Simulation summary

compound  symmetry  case  method  remark  result
reaction Ir(cod)Cp(g) + 26 HCOOH(g) → Ir(s) + 39 CO(g) + 43/2 H2(g) + 13 H2O(g)  -  cod: 1,5-cyclooctadiene  optB88-vdW//rev-vdW-DF2  this method missed its lab check, putting depositions too far uphill  reaction energy (electronic) 38.76 eV; free energy of reaction, ΔG_r, at 200 °C and a partial pressure of 1 bar for each gas 0.44 eV; free energy of reaction, ΔG_r, at 300 °C and a partial pressure of 1 bar for each gas -6.18 eV; free energy of reaction, ΔG_r, at 400 °C and a partial pressure of 1 bar for each gas -12.81 eV
zinc-blende GaSb  F-43m  interstitial Na, with the pure elements as reservoirs  HSE06  an unsure finite-size correction; a lower state may be missing; not checked against measurements  formation energy (E_F = E_g/2) 0.31 eV; lowest-formation-energy charge state at midgap 1 e; formation energy (charge +1, Fermi level at VBM) -0.13 eV